Calculated properties

According to SevenNet-l3i5 (machine-learned potential), Al2AsN (Cm, No. 8) (-0.5% biaxial strain in the (010) plane) has an energy relative to the unstrained structure of 0.369 meV atom⁻¹ and an average in-plane stress (tensile positive) of -0.754 GPa.
At the PET-OMat-S+D3(BJ) (machine-learned potential) level, α-quartz O2Si (-2% biaxial strain in the (0001) plane) shows an energy relative to the unstrained structure of 2.953 meV atom⁻¹ and an average in-plane stress (tensile positive) of -1.934 GPa.
At the PBEsol level, ZrNb5CN5 (P4mm) (-1.6% uniaxial strain along [001]) (remark: doubtful) shows an energy relative to the unstrained structure of 5.376 meV atom⁻¹.
At the rigid-ion Morse (force field) level, GeMnO3 (R3c, No. 161) (-3.6% biaxial strain in the (0001) plane, other dimensions held) (remark: doubtful) shows an energy relative to the unstrained structure of 48.51 meV atom⁻¹ and an average in-plane stress (tensile positive) of -23.64 GPa.
At the SevenNet-0 (machine-learned potential) level, C2SiW (P3m1, No. 156) (-3% biaxial strain in the (0001) plane, other dimensions held) shows an energy relative to the unstrained structure of 33.74 meV atom⁻¹ and an average in-plane stress (tensile positive) of -17.32 GPa.
According to PBE, ordered In0.75Al0.25P0.5Sb0.5 (R3m, No. 160) (+1% uniaxial strain along [11-20]) has an energy relative to the unstrained structure of 0.447 meV atom⁻¹ and a longitudinal stress in uniaxial tension (+) or compression (−) of 0.553 GPa.
At the SevenNet-0 (machine-learned potential) level, IrNb2O8Ru (Cmmm, No. 65) (-1.5% uniaxial strain along [010]) shows an energy relative to the unstrained structure of 2.347 meV atom⁻¹ and a longitudinal stress in uniaxial tension (+) or compression (−) of -4.391 GPa.
According to LDA, ordered Mg0.875Zn0.125O (Cmmm, No. 65) (-2.25% uniaxial strain along [100]) has an energy relative to the unstrained structure of 5.023 meV atom⁻¹ and a longitudinal stress in uniaxial tension (+) or compression (−) of -7.755 GPa.